Calculated properties

| Crystal | Symmetry | System | Functional | Remark | Result |
|---|---|---|---|---|---|
| the reactant complex of the gas-phase reaction Ru(cymene) + Si(OH)4 → RuH(OSi(OH)3)(cymene) | - | triplet; second reactant: a molecular model of a silanol, in a model with no Si-H; surface modeled: silica; cymene: p-cymene | ωB97M-V//ωB97X-D3(BJ) (ωB97X-V for some structures) | not checked against measurements | relative enthalpy ΔH at 298 K (isolated reactants taken as zero) -73.1 kJ mol⁻¹ |
| molybdenum (Mo) | Im-3m | under uniaxial tension along [111], all other stress components relaxed | RPBE | - | true tensile stress at 15% strain 23.3 GPa; true tensile stress at 17.5% strain 25.7 GPa; true tensile stress at 20% strain 27.7 GPa |
| ordered Hf0.5Zr0.5O2 | P2_1 | Mg_i center, ordered alloy, at the chemical-potential limit that minimizes the defect formation energy, μ_Mg = -0.53 eV referenced to the element | r2SCAN with HSE06 band edges + a polaron self-interaction correction | a lower state may be missing; not checked against measurements | E_f(q = +1, EF = E_VBM) -0.15 eV |
| Co(CH3CH(CH2)CH3)Cl adsorbed on Al/Co-terminated CoAl(110) | - | - | RPBE//rev-vdW-DF2 | the same calculation in rev-vdW-DF2 missed its lab check; the program warned about an electronic state | formation energy w.r.t. Co(s) + CH4(g) + HCl(g) + H2(g) 3.51 eV |
| the gas-phase reaction Ba(OtBu)2 → Ba(OH)(OtBu) + Me2C=CH2 | - | - | transition-state theory on CCSD(T)//PBE0-D3(BJ) | not checked against measurements | log10 k∞ (s⁻¹) at 200 °C -15.7; log10 k∞ (s⁻¹) at 300 °C -10.7; log10 k∞ (s⁻¹) at 400 °C -7.1 |
| Si(100)-(2×1) with H-Si-Si-H surface dimers (one H per dimer atom) | - | reaction Si-H* + HfCl4 → Si-Cl* + HfHCl3 at a full inhibitor layer of butylphosphonic acid (bound by BuPO3H2 + H* → PC4H10O3* + H2; 5.1 per nm²), less one molecule per cell,, 10 Pa gas pressure, 1.18 nm² cell | transition-state theory on HSE06-D3(BJ)//r2SCAN+rVV10 | not checked against measurements; with estimated vibrations | log10(r_net / s⁻¹) per site at 150 °C, competing reactions neglected -9.0; log10(r_net / s⁻¹) per site at 250 °C, competing reactions neglected -6.7; log10(r_net / s⁻¹) per site at 350 °C, competing reactions neglected -5.6 |
| reaction HCl* → Cl* + H* on Al-terminated θ-CuAl2(001) precovered with 9.6 Cl per nm² | - | simulation cell of 1.46 nm² in the surface plane | optB88-vdW//rev-vdW-DF2 | the same calculation in rev-vdW-DF2 missed its lab check on clean surfaces' barriers; the surface itself rearranges; the layer has a lower arrangement that the search missed; may include a further rebuilding of the surface | transition-state energy relative to the adsorbed reactant 0.61 eV |
| polar orthorhombic (Pca21) ZrO2 with Sc on 6.25% of the cation sites and compensating vacancies on 1.56% of the O sites | - | epitaxially strained to the (111) plane of the polar phase at -1% biaxial strain, in its own lowest-energy orientation, single Zr30Sc2O63 SQS | DFT (LDA) | not checked against measurements | shortest edge length of the pseudo-cubic unit cell 5.000 Å; middle pseudocubic lattice parameter 5.027 Å; largest of the three pseudocubic cell lengths 5.177 Å |
| gas-phase dissociative ionization e⁻ + Ta(NEt)Cl3 → Ta(NEt)Cl2⁺ + Cl + 2 e⁻ | - | - | r2SCAN-D4//ωB97X-D3(BJ) | not checked against measurements | thermochemical threshold Eth(0 K) 12.67 eV |
| titanium nickel arsenide TiNiAs | Pnma | geometry optimized at the r²SCAN level, axis convention b < a < c | r2SCAN with spin–orbit coupling + Boltzmann transport with a constant mean free path | the same calculation in r2SCAN missed its lab check; a component's sign depends on the scattering that is assumed | ordinary RH at 295 K (H ∥ a, low-field limit, negative if electron-like) 2.69 ×10⁻¹⁰ m³/C; initial slope dρ_H/dB of the ordinary Hall resistivity for B ∥ b at 295 K (negative if electron-like) 0.929 ×10⁻¹⁰ m³/C; low-field ordinary Hall coefficient RH at 295 K for B ∥ c 0.017 ×10⁻¹⁰ m³/C; orientationally averaged weak-field ordinary Hall coefficient at 295 K 1.21 ×10⁻¹⁰ m³/C |
| CNC(CH2)NC* → CH2CNC* + CN* on Ni(111) | - | - | rev-vdW-DF2 | not checked against measurements | energy change of the surface reaction, each species adsorbed on its own 0.76 eV |
| pristine Ru(0001) | - | tetrakis(dimethylamido)hafnium adsorbed on a full inhibitor layer of benzaldehyde (bound by benzaldehyde → C7H5O* + ½ H2; 2.5 per nm²), lateral cell area: 1.57 nm² | transition-state theory on optB88-vdW//r2SCAN+rVV10 | not checked against measurements; with estimated vibrations | activation energy for molecular desorption from the Arrhenius equation at 250 °C 0.99 eV; log10 k_des (k_des in s⁻¹) for desorption of the intact molecule at 150 °C 7.3; log10 k_des (k_des in s⁻¹) for desorption of the intact molecule at 250 °C 9.6; log10 k_des (k_des in s⁻¹) for desorption of the intact molecule at 350 °C 11.1 |
| elementary step COOH* + * → COH* + O* on Co(0001) | - | - | RPBE//rev-vdW-DF2 | - | transition-state energy relative to the adsorbed reactant 1.04 eV |
| F adatom on clean Ir(111) | - | coverage of 0.98 nm⁻² | RPBE | the same calculation in r2SCAN+rVV10 missed its lab check | ΔE_ads (negative means binding) -3.18 eV; adsorption energy relative to ½ F2 -2.19 eV |
| non-crystalline In–Ga–Zn oxide with [In]:[Ga]:[Zn] = 2:1:3 | - | O atom (bonded to 1 In and 2 Zn; to 1 In and 3 Zn without the defect; 3.40 Å from the defect) at interstitial H (charge -1; as a hydroxyl; nearest metals Zn at 2.5 Å, Zn at 2.6 Å, In at 2.7 Å, In at 2.9 Å and Zn at 2.9 Å) | DFT-r2SCAN | such values missed their lab check; a learned potential made the glass; it may ionize in a larger cell; metals trap two of the electrons, and in HSE06 such forms are almost never as stable as charge +1 | ¹⁷O C_Q 3.24 MHz; quadrupolar asymmetry parameter ηQ 0.58 |
| reaction Ni(Me-amd)* → Ni* + Me-amd* on Al/Ni-terminated NiAl(110) precovered with 5.3 Al(CH3) per nm² | - | 0.94 nm² cell, Me-amd: N,N'-dimethylacetamidinate | RPBE//rev-vdW-DF2 | the saddle has no imaginary mode on a rigid slab | ETS(covered) − ETS(clean), both relative to the gas phase 1.32 eV |
| gaseous RuBr2(CO)⁻ | - | doublet, anion of: dibromo(carbonyl)ruthenium | ωB97X-D3(BJ) | - | ZPVE 0.265 eV; lowest harmonic wavenumber ν̃_min 65 cm^-1; max. harmonic vib. freq. 1996 cm^-1 |
| elementary step AlH2Cl* → AlH2* + Cl* at the Al/Sc-terminated (111) surface of Al3Sc | - | - | rev-vdW-DF2 | this method puts whole depositions too far uphill | energy change of the surface reaction, each species adsorbed on its own -0.33 eV |
| L12 PdCu3 | - | orientation-averaged, single crystal, diffuse surface scattering (p = 0) | r2SCAN with spin–orbit coupling + a Boltzmann size-effect model | not checked against measurements; its bulk resistivity comes from a calculation that missed its lab check | 295 K resistivity of a square nanowire, 5 nm × 5 nm cross-section 19.5 μΩ cm; 295 K resistivity of a square nanowire, 10 nm × 10 nm cross-section 11.3 μΩ cm; 295 K resistivity of a square nanowire, 20 nm × 20 nm cross-section 7.03 μΩ cm; 295 K resistivity of a square nanowire, 50 nm × 50 nm cross-section 4.43 μΩ cm |
| the Al adatom on Al-terminated D022 Al3Hf(112) | - | top atoms shifted to the lowest form found in the cut's own cell | PBEsol + transition-state theory with r2SCAN vibrations | the same calculation in r2SCAN missed its lab check on pure metals' adatoms | log10 of the in-plane defect diffusivity perpendicular to [11-1] in cm²/s at 300 °C -7.9; log10 surface mass diffusivity δD [cm³/s], stoichiometric crystal, across [11-1], 100 °C -26.3; log10 surface mass diffusivity δD [cm³/s], stoichiometric crystal, across [11-1], 300 °C -20.2; log10 surface mass diffusivity δD [cm³/s], stoichiometric crystal, across [11-1], 400 °C -18.5 |
| niobium cobalt phosphide Nb4CoP | P4/mcc | r2SCAN lattice parameters and atomic positions | DFT-PBEsol | - | resistivity–mean free path product for transport along a, constant-λ approximation 18.3 ×10⁻¹⁶ Ω m²; ρ₀λ product along c (constant mean free path approximation) 14.7 ×10⁻¹⁶ Ω m²; resistivity-mean free path product ρλ in the constant-λ approximation (from the orientationally averaged conductivity) 16.9 ×10⁻¹⁶ Ω m² |
| amorphous InGaZnO4 (cooled at 270 K/ps) | - | Ga atom (bonded to 4 O; 3.63 Å from the defect) at an O vacancy (charge +2; the missing O was bonded to 1 Ga and 2 Zn; nearest metals Ga at 2.0 Å, Ga at 3.0 Å, Zn at 3.0 Å, Zn at 3.0 Å and Ga at 3.1 Å) | DFT-r2SCAN | such values missed their lab check; a learned potential made the glass; includes a lasting rearrangement of the glass | ⁷¹Ga C_Q 12.4 MHz; quadrupolar asymmetry parameter ηQ 0.37 |
| pristine W(110) | - | reaction CH3SO3* → CH3* + SO2* + O* at a full inhibitor layer of methanesulfonic acid (bound by MeSO3H → CH3SO3* + ½ H2; 6.1 per nm²), lateral cell area: 1.48 nm² | transition-state theory on optB88-vdW//r2SCAN+rVV10 | r2SCAN+rVV10 missed its lab check on layers' densities and losses; other bonds change too; with estimated vibrations | common logarithm of the forward-reaction rate coefficient in s⁻¹ at 250 °C 1.3 |
| gas-phase fragmentation of the rearranged NiOBr⁺ cation to NiBr⁺ and atomic oxygen | - | - | ωB97M-V//ωB97X-D3(BJ) | not checked against measurements; unsure, as CCSD(T) disagrees; a ground state's spin is unsure | fragmentation energy at 0 K 2.33 eV |
| Al solute atom at the [001] symmetric tilt Σ5 (210) grain boundary in face-centred cubic Rh | - | 0.81 nm² per solute atom | DFT-r2SCAN | only its sign was checked against measurements; the host has moments that may be an artifact | ΔW_sep per solute atom (Rice-Wang), solute at the most stable site of either fracture surface, negative for embrittlement -0.11 eV; W_sep(segregated) − W_sep(clean), solute at the lowest-energy site on either fracture surface -0.02 J/m^2 |
| F⁻ coordination to aqueous [Mn(H2O)6]²⁺ forming [MnF(H2O)5]⁺ and releasing H2O | - | - | LC-ωPBE-D3(BJ)/SMD//B3LYP-D4 with no outer waters | the same calculation in ωB97M-V/SMD missed its lab check; the method's mean absolute error on like measurements is 8.8 log units | log K for binding at 25 °C 13.6 |
| gas-phase reaction GeMe3(NEt2) → GeMe2(NEt2) + Me | - | - | a collision-limit estimate on CCSD(T)//PBE0-D3(BJ) | not checked against measurements | log₁₀ of the upper-bound high-pressure-limit rate coefficient in s⁻¹ at 200 °C -17.2; log₁₀ of the upper-bound high-pressure-limit rate coefficient in s⁻¹ at 300 °C -11.0; log₁₀ of the upper-bound high-pressure-limit rate coefficient in s⁻¹ at 400 °C -6.6 |
| amorphous Ga2O3 | - | O atom (bonded to 3 Ga; 3.04 Å from the defect) at an O vacancy holding one H (charge -1; as H on metal; the missing O was bonded to 3 Ga; nearest metals Ga at 1.6 Å, Ga at 1.9 Å, Ga at 2.4 Å, Ga at 3.2 Å and Ga at 3.5 Å) | LAK on r2SCAN geometries | such values missed their lab check; a learned potential made the glass; metals trap two of the electrons, and in HSE06 such forms are almost never as stable as charge +1 | ¹⁷O C_Q 5.08 MHz |
| monoclinic (P21/c) Hf0.5Zr0.5O2 with Be on 9.38% of the cation sites and compensating vacancies on 4.69% of the O sites | - | stress-free, one quasi-random Zr15Hf14Be3O61 cell | DFT-HSE06 | not checked against measurements | mean optical dielectric constant 4.16 |
| Ni in place of one Si atom 4.2 Å below the Si-terminated TaSi2(10-12) surface | - | - | rev-vdW-DF2 | - | signed vertical distance of Ni above the clean slab's top atoms -4.08 Å; Ni offset from the lattice site 0.08 Å; shortest Ni–Si distance 2.43 Å; shortest Ni–Ta distance 2.63 Å; q_Bader(Ni) -0.46 e; largest shift in a host atom's position 0.23 Å |
| β-Si3N4(0001) with 6.0 F and 6.0 NH per nm² | - | etch step (*N)2SiF2 + HF(g) → (*N)SiF3 + *NH (HF breaking the Si-N back bond; once the site has reacted with 1 HF; the site also has a dative bond to *NH2), 1.50 nm² cell | r2SCAN+rVV10 | other bonds change too; charges from the smooth valence density | total Bader charge of the gas-derived atoms in the adsorbed product state -0.38 e |
| amorphous HfO2 with 6.7 OH per nm² | - | reaction [C4H10N]* + HfCl4 → Cl* + [C4H10N]HfCl3 at a full inhibitor layer of butylamine (bound by BuNH2 + OH* → C4H10N* + H2O; 4.2 per nm²), less one molecule per cell,, 1.19 nm² cell | r2SCAN+rVV10 | not checked against measurements; in the adsorbed product the ligand only bridges to the surface; one patch of a glass that a learned potential made | reaction energy from the separated reactants to the adsorbed products -1.46 eV |